[HSE06] diamond cubic Si [Fd-3m], Ge on Si's site next to N on Si's site, charge 0, spin 1/2, about C3v symmetry, nucleus: Si with 4 Si at 2.35 to 2.36 Å, 7.8 Å from the atom with the most spin, mean of 3 alike (remark: sensitive to the k-mesh): Voronoi atomic spin population ρ = 0.003 electrons, integrated s spin density inside the atomic PAW sphere = 0.001 electrons, PAW-sphere p spin population of the atom = 0.001 electrons